Task: estimate the rMGGAC result for ZnAl2O4 (Cmcm).
Answer: calculated min. direct gap 4.710 eV

Task: estimate the DFT-LDA result for tetragonal Fe1 Pd1 Sb1 (P4/nmm, #129) (collinear uudd ordering).
Answer: calculated energy gap 0.0 eV

Q: What does DD-RSH-CAM give for rhombohedral Cl6 Mn1 Ti1 (R-3, #148)?
A: The net spin moment is 0.6 μ_B/atom.

Task: estimate the GW (G₀W₀@PBE) result for a free-standing 2D crystal of In1 Sb1 Sn1 Te4.
Answer: calculated energy gap 0.6 eV

Q: What does MACE-MPA-0 (machine-learned potential) give for tetragonal Hf5 In11 (P4mm, #99)?
A: The elastic constant C44 is 34.86 GPa, the Poisson's ratio νH in the Hill approximation is 0.328, the vL (polycrystal) is 3.547 km s⁻¹, the polycrystalline transverse sound velocity is 1.796 km s⁻¹ and the Debye characteristic temperature from elastic data is 213.4 K.

Q: What does r2SCAN meta-GGA give for monoclinic ordered Ge0.2Si0.8C (Cm, #8)?
A: The average of the 4 shortest interatomic distances from the Ge site is 1.964 angstrom.

Q: What does BLYP give for orthorhombic Br4 Mn1 Rb2 (Fmmm, #69) (uniaxial strain ε = +1% along [001])?
A: The net spin moment is 0.0 μ_B/atom.

Q: What does DFT-LDA give for rhombohedral Ca1 Se2 Y1 (R-3m, #166) ((0001) in-plane biaxial strain of +4.5%)?
A: The atomic volume is 24 A^3/atom.

Q: What does r2SCAN meta-GGA give for tetragonal Cd2 Fe3 Zn1 (P4/mmm, #123)?
A: The lowest zone-center optical phonon frequency (negative if imaginary) is 62.43 cm-1.

Q: What does DFT (PBEsol) give for a free-standing 2D crystal of Se8 Sn3 Ti1 (+1.5% in-plane uniaxial strain perpendicular to the shortest lattice vector)?
A: The DOS within ~0.2 eV of EF is 0.174 states/eV per atom, the strain-induced change in total energy is 1.467 meV per atom and the uniaxial stress (tension positive) is 0.772 N/m.

Q: What does r2SCAN meta-GGA give for trigonal Al1 As1 Cs1 H1 (P3m1, #156) (remark: doubtful)?
A: The direction-averaged hole mass mh (harmonic mean) is 0.406 m_0.

Q: What does r²SCAN+SOC give for HfZr2In (P4/mmm)?
A: The DOS within ~0.2 eV of EF is 0.806 states/eV per atom.

Q: What does DFT-LDA give for tetragonal Al1 Mn5 Pb2 (I4/mmm, #139)?
A: The DOS within ~0.2 eV of EF is 1.194 states/eV per atom, the spin polarisation in the vicinity of the Fermi level is -26.30 % and the highest spin magnetic moment among all atomic sites is 2.516 Bohr magnetons.

Q: What does MS-PBEl give for trigonal C1 Nb2 (P-3m1, #164) (shear strain of +2.4% between the [1-100] and [11-20] directions)?
A: The DOS within ~0.2 eV of EF is 0.392 states/eV per atom, the average Fermi velocity is 3.076 10⁵ m/s, the strain-induced change in total energy is 3.418 meV per atom and the shearing stress (τ) is 3.238 GPa.

Task: estimate the OFR2 result for tetragonal Te2 V5 (I4/mmm, #139) (remark: doubtful: it includes the strain energy of another functional's geometry).
Answer: ΔHf -0.1 eV atom⁻¹

Task: estimate the r2SCAN meta-GGA result for tetragonal F2 Mn1 Sn2 Te2 (P-4m2, #115).
Answer: me* 0.31 m_0